First-principles data

one Zn atom on free-standing monolayer 1H-MoS2 with one S vacancy in the upper face by rev-vdW-DF2 on r2SCAN+rVV10 geometries (remark: the same calculation in r2SCAN+rVV10 missed its lab check) => −ΔE_ads at the most stable site, relative to the free atom 0.51 eV, saddle-point energy for passing through, measured from the free-atom limit 4.43 eV, ΔE at the most stable site, relative to an adatom on the defect-free sheet -0.36 eV, energy difference between the penetration transition state and an adatom on the pristine sheet, positive if the transition state is higher 4.58 eV
one Ni atom on suspended single-layer 1H-MoSe2 with two vertically aligned Se vacancies, one per face by rev-vdW-DF2 on r2SCAN+rVV10 geometries (remark: the same calculation in r2SCAN+rVV10 missed its lab check) => −ΔE_ads at the most stable site, relative to the free atom 4.12 eV, ΔE at the most stable site, relative to an adatom on the defect-free sheet -1.11 eV
Au single atom on defective free-standing 1H-WSe2 monolayer with a four-atom vacancy (1 W + 3 neighbouring Se) cut from the upper side by rev-vdW-DF2 on r2SCAN+rVV10 geometries (remark: the same calculation in r2SCAN+rVV10 missed its lab check) => −ΔE_ads at the most stable site, relative to the free atom 3.21 eV, saddle-point energy for passing through, measured from the free-atom limit -2.89 eV, ΔE at the most stable site, relative to an adatom on the defect-free sheet -2.35 eV, energy difference between the penetration transition state and an adatom on the pristine sheet, positive if the transition state is higher -2.03 eV
one V atom on a free-standing 1H-MoS2 monolayer with an S tetravacancy, two adjacent sites vacant in both the top and bottom faces by r2SCAN+rVV10 (remark: this method missed its lab check) => −ΔE_ads at the most stable site, relative to the free atom 4.68 eV, saddle-point energy for passing through, measured from the free-atom limit -3.01 eV, E_f at the lowest-energy site (μ_V = bulk V) 0.24 eV, saddle-point energy for V permeation through the sheet, relative to bulk V 1.90 eV, ΔE at the most stable site, relative to an adatom on the defect-free sheet -2.24 eV, energy difference between the penetration transition state and an adatom on the pristine sheet, positive if the transition state is higher -0.57 eV
individual Ag atom on a free-standing 1H-MoS2 monolayer in which O occupies one S site of the upper S plane by RPBE on r2SCAN+rVV10 geometries (remark: the same calculation in r2SCAN+rVV10 missed its lab check) => −ΔE_ads at the most stable site, relative to the free atom 0.11 eV, saddle-point energy for passing through, measured from the free-atom limit 6.60 eV, ΔE at the most stable site, relative to an adatom on the defect-free sheet 0.05 eV, energy difference between the penetration transition state and an adatom on the pristine sheet, positive if the transition state is higher 6.75 eV
single rhodium adatom on suspended monolayer InSe without defects by HSE06+rVV10 on r2SCAN+rVV10 geometries (remark: the same calculation in r2SCAN+rVV10 missed its lab check) => −ΔE_ads at the most stable site, relative to the free atom 4.71 eV, saddle-point energy for passing through, measured from the free-atom limit -2.71 eV
Al (space group Fm-3m), H_i-O_i defect pair, pair at 2.22 Å in a cell of 108 lattice sites, bridged by 2 host atoms, 4 Al in the first shell of H, 4 in that of O by PBEsol on rescaled r2SCAN geometries (remark: not checked against measurements; takes r2SCAN's k-mesh correction, which is too large for this functional) => binding energy (positive for attraction) 0.108 eV
individual V atom on a free-standing 1H-WS2 membrane with a single-atom W vacancy by r2SCAN+rVV10 (remark: this method missed its lab check) => −ΔE_ads at the most stable site, relative to the free atom 11.83 eV, saddle-point energy for passing through, measured from the free-atom limit -5.78 eV, E_f at the lowest-energy site (μ_V = bulk V) -6.91 eV, saddle-point energy for V permeation through the sheet, relative to bulk V -0.87 eV, ΔE at the most stable site, relative to an adatom on the defect-free sheet -9.88 eV, energy difference between the penetration transition state and an adatom on the pristine sheet, positive if the transition state is higher -3.84 eV
isolated In atom on suspended single-layer h-BN containing a hexavacancy (one hexagonal ring removed) by HSE06+rVV10 on r2SCAN+rVV10 geometries (remark: the same calculation in r2SCAN+rVV10 missed its lab check) => −ΔE_ads at the most stable site, relative to the free atom 4.23 eV, ΔE at the most stable site, relative to an adatom on the defect-free sheet -3.92 eV
one In atom on free-standing graphene with a trivacancy by r2SCAN+rVV10 (remark: this method missed its lab check) => −ΔE_ads at the most stable site, relative to the free atom 3.35 eV, saddle-point energy for passing through, measured from the free-atom limit -2.53 eV, E_f at the lowest-energy site (μ_In = bulk In) -0.70 eV, saddle-point energy for In permeation through the sheet, relative to bulk In 0.11 eV, ΔE at the most stable site, relative to an adatom on the defect-free sheet -2.41 eV, energy difference between the penetration transition state and an adatom on the pristine sheet, positive if the transition state is higher -1.59 eV
Cu (space group Fm-3m), Si-Si pair (Si on Cu's site), 108-site supercell, 2.72 Å apart, on lattice sites 2.53 Å apart, sharing 4 host neighbours by RPBE on rescaled r2SCAN geometries (remark: the same calculation in r2SCAN missed its lab check on indium's pairs in Cu and Ag) => binding energy (positive for attraction) -0.130 eV
Ru adatom on a free-standing 1H-WSe2 monolayer with a nearest-neighbour Se divacancy in the top layer by HSE06+rVV10 on r2SCAN+rVV10 geometries (remark: the same calculation in r2SCAN+rVV10 missed its lab check) => −ΔE_ads at the most stable site, relative to the free atom 4.99 eV, saddle-point energy for passing through, measured from the free-atom limit -1.23 eV, ΔE at the most stable site, relative to an adatom on the defect-free sheet -3.05 eV, energy difference between the penetration transition state and an adatom on the pristine sheet, positive if the transition state is higher 0.71 eV
Cd adatom on free-standing graphene with a divacancy having 4 edge C atoms substituted by N by RPBE on r2SCAN+rVV10 geometries (remark: the same calculation in r2SCAN+rVV10 missed its lab check) => −ΔE_ads at the most stable site, relative to the free atom 0.69 eV, saddle-point energy for passing through, measured from the free-atom limit 0.21 eV, ΔE at the most stable site, relative to an adatom on the defect-free sheet -0.81 eV, energy difference between the penetration transition state and an adatom on the pristine sheet, positive if the transition state is higher 0.10 eV
one Rh atom on free-standing pristine graphene sheet under 2% biaxial tension by RPBE on r2SCAN+rVV10 geometries (remark: the same calculation in r2SCAN+rVV10 missed its lab check) => −ΔE_ads at the most stable site, relative to the free atom 1.11 eV, saddle-point energy for passing through, measured from the free-atom limit 7.15 eV
isolated Ir atom on free-standing monolayer 1H-MoS2 stretched biaxially by 4%, with two closest-spaced S vacancies on opposite faces by HSE06+rVV10 on r2SCAN+rVV10 geometries (remark: the same calculation in r2SCAN+rVV10 missed its lab check) => −ΔE_ads at the most stable site, relative to the free atom 7.25 eV, saddle-point energy for passing through, measured from the free-atom limit -6.70 eV, ΔE at the most stable site, relative to an adatom on the defect-free sheet -3.98 eV, energy difference between the penetration transition state and an adatom on the pristine sheet, positive if the transition state is higher -3.43 eV
single chlorine atom on a perfect, unsupported monolayer of hexagonal BN by r2SCAN+rVV10 (remark: barely checked against measurements) => energy required to remove the atom from its most stable site to the free-atom state 0.64 eV, energy relative to ½ Cl2 (at its deepest site) 0.65 eV